r2SCAN meta-GGA gives Zr₅Ir in C2/m an unscreened free-carrier plasma energy ħω_p of 4.03 eV, a lowest bare plasma energy over all polarisations of 3.37 eV, an energy of the lowest-lying plasmon of 17.07 eV, a −ε_1/ε_2 at 633 nm of 0.11, a solar absorptance at zero transmittance of 37 % and a daylight transmission at 10 nm thickness of 20 %.
r2SCAN meta-GGA gives Mg₂Rh₃Sn₂ in R3m an unscreened free-carrier plasma energy ħω_p of 4.86 eV, a lowest bare plasma energy over all polarisations of 3.95 eV, an energy of the lowest-lying plasmon of 15.59 eV, a −ε_1/ε_2 at 633 nm of 0.45, a solar absorptance at zero transmittance of 41 % and a daylight transmission at 10 nm thickness of 35 %.